Computed values

Formula, Case, Theory, Remark, Result
hydroxyl-covered hexagonal La2O3(0001) (OH coverage 10.0 nm⁻²), "reaction MoCl5 → MoCl4* + Cl*, 10 Pa gas pressure, 1.20 nm² cell", transition-state theory on optB88-vdW//r2SCAN+rVV10, "r2SCAN+rVV10 missed its lab check on sticking probabilities; a higher saddle may lie on the way; a lower path may exist; includes a rearrangement of the surface; other bonds change too; the slab has a lower form; the surface has many forms, and lower ones may exist", "Arrhenius E_a of the reaction from the adsorbed state at 250 °C 0.32 eV; log10[k(250 °C)/s⁻¹] for the adsorbed precursor state reacting 10.2; log₁₀ of the forward reaction rate per surface site (s⁻¹) at 250 °C, back reaction ignored 4.1"
TiN(100) (clean surface), "H2 adsorbed on a full inhibitor layer of methanethiol (bound by MeSH → CH3S* + ½ H2; 6.2 per nm²), 10 Pa gas pressure, 1.78 nm² cell", transition-state theory on rev-vdW-DF2//r2SCAN+rVV10, r2SCAN+rVV10 missed its lab check on layers' densities and losses, "log10 of the fractional coverage of physisorbed or chemisorbed intact molecules in equilibrium with the gas at 250 °C, not counting reactions -10.3"
clean Cu(111) surface, "tris(tert-butoxy)(hydroxy)silane adsorbed, 10 Pa gas pressure, 1.48 nm² cell", transition-state theory on rev-vdW-DF2//r2SCAN+rVV10, this method missed its lab check on desorption, "log10 of the fractional coverage of physisorbed or chemisorbed intact molecules in equilibrium with the gas at 250 °C, not counting reactions -5.7"
a-HfO2 surface covered with fluorine at 6.7 atoms/nm², "reaction Ru(tmm)(CO)3 → Ru(tmm)(CO)2* + CO (Ru(tmm)(CO)3 = tricarbonyl(trimethylenemethane)ruthenium) at a full inhibitor layer of butanethiol (bound by BuSH + F* → C4H9S* + HF; 4.2 per nm²), less one molecule per cell,, 10 Pa gas pressure, 1.19 nm² cell", transition-state theory on ωB97M-V//r2SCAN+rVV10, not checked against measurements; one patch of a glass that a learned potential made; the slab has a lower form; with estimated vibrations, "base-10 logarithm of the per-site net rate in s⁻¹ at 150 °C, assuming no competing reactions -12.4; base-10 logarithm of the per-site net rate in s⁻¹ at 250 °C, assuming no competing reactions -10.3; base-10 logarithm of the per-site net rate in s⁻¹ at 350 °C, assuming no competing reactions -8.7"
clean Ru(10-10) surface, "reaction MoOCl4 → MoOCl3* + Cl*, 10 Pa gas pressure, 0.92 nm² cell", transition-state theory on rev-vdW-DF2//r2SCAN+rVV10, this method missed its lab check on sticking probabilities; a bond of the adsorbed molecule is much longer than in the gas; its electronic state is in doubt; other bonds change too; r2SCAN+rVV10's magnetism here may be an artefact, Arrhenius E_a of the reaction from the adsorbed state at 250 °C 0.17 eV; log10[k(250 °C)/s⁻¹] for the adsorbed precursor state reacting 11.0
amorphous SiO2 with 4.1 OH per nm², "reaction Co(CO)3(NO) → Co(CO)2(NO)* + CO at a full inhibitor layer of (dimethylamino)trimethylsilane (bound by SiMe3(NMe2) + H* → SiC3H9* + C2H7N; 2.8 per nm²), 1.45 nm² cell", optB88-vdW//r2SCAN+rVV10, not checked against measurements; one patch of a glass that a learned potential made; the slab has a lower form, "transition-state energy referenced to the reactants at infinite separation 0.90 eV; transition-state energy relative to the adsorbed state 1.54 eV; change in transition-state energy due to the inhibitor (inhibited − uninhibited, most favorable site on each) 0.33 eV; energy of the adsorbed products relative to the separated reactants 0.89 eV; ΔE, separated reactants → separated products 1.05 eV"
bare W(110), "reaction SiMe2(tBu)(NMe2) → C8H20NSi* + H* (by C-H scission; SiMe2(tBu)(NMe2) = (tert-butyl)(dimethylamino)dimethylsilane), 1.13 nm² cell, gas at 10 Pa", transition-state theory on optB88-vdW//r2SCAN+rVV10, r2SCAN+rVV10 missed its lab check on sticking probabilities, Arrhenius E_a of the reaction from the adsorbed state at 250 °C 0.34 eV; log10[k(250 °C)/s⁻¹] for the adsorbed precursor state reacting 9.3; log10 of the back-reaction rate constant in s⁻¹ at 250 °C 0.5; decadic logarithm of the reaction probability per incident molecule at 250 °C -1.6
non-crystalline Al2O3 with 7.2 surface OH groups per square nanometer, "reaction O-H* + MoCl5 → O-MoCl4* + HCl at a full inhibitor layer of benzoic acid (bound by PhCOOH + OH* → C7H5O2* + H2O; 4.5 per nm²), less one molecule per cell,, 1.11 nm² periodic slab model", r2SCAN+rVV10, an unconfirmed saddle; one patch of a glass that a learned potential made; other bonds change too; the slab has a lower form, "Bader atomic charge of the O atom taking part in the reaction, at the transition state -1.17 e; Bader atomic charge of the H atom taking part in the reaction, at the transition state 0.50 e; Bader atomic charge of the Mo atom taking part in the reaction, at the transition state 2.21 e; Bader atomic charge of the Cl atom taking part in the reaction, at the transition state -0.51 e"
clean Co(0001) surface, "reaction Ru(acac)3 → C15H20O6Ru* + H* (by C-H scission; Ru(acac)3 = tris(acetylacetonato)ruthenium), 1.47 nm² periodic slab model", rev-vdW-DF2//r2SCAN+rVV10, r2SCAN+rVV10 missed its lab check on barriers; a higher saddle may lie on the way, transition-state energy referenced to the reactants at infinite separation -1.37 eV
amorphous Si3N4 with 4.3 NH2 and 4.3 NH per nm², "reaction N-H* + HfCp(NMe2)3 → N-Hf(C5H5)(NMe2)2* + HNMe2 (HfCp(NMe2)3 = (cyclopentadienyl)tris(dimethylamido)hafnium), 1.16 nm² cell", r2SCAN+rVV10, this method missed its lab check on barriers; its edge-sharing tetrahedra may be unusually reactive; one patch of a glass that a learned potential made; the slab has a lower form, transition-state energy referenced to the reactants at infinite separation -0.48 eV
"amorphous MoO3 with 4.1 OH per nm² (a model of molybdenum's native oxide), carrying the product of O-H* + Ru(EtCp)(dmpd) → O-Ru(EtCp)* + Hdmpd", "reaction Ru(EtCp)* + H2 → RuH(EtCp)* + H* (with that H on an atom that held the fragment), 1.46 nm² cell, gas at 10 Pa", transition-state theory on rev-vdW-DF2//r2SCAN+rVV10, "not checked against measurements; from a constrained structure, not a true saddle; one patch of a glass that a learned potential made; the precursor's own reaction is doubtful; with estimated vibrations", "Arrhenius E_a of the reaction from the adsorbed state at 250 °C 0.67 eV; log10[k(250 °C)/s⁻¹] for the adsorbed precursor state reacting 4.4; log10 of the back-reaction rate constant in s⁻¹ at 250 °C 7.0; log₁₀ of the forward reaction rate per surface site (s⁻¹) at 250 °C, back reaction ignored -2.8"
a-WO3 with 4.1 OH/nm² (W native oxide model), "MoCl5 adsorbed on a full inhibitor layer of 3-hexyne (bound by hexyne + H* → C6H11*; 2.7 per nm²), 1.46 nm² periodic slab model", r2SCAN+rVV10, not checked against measurements; one patch of a glass that a learned potential made, "adsorption energy for molecular (undissociated) adsorption, negative if favorable -0.77 eV"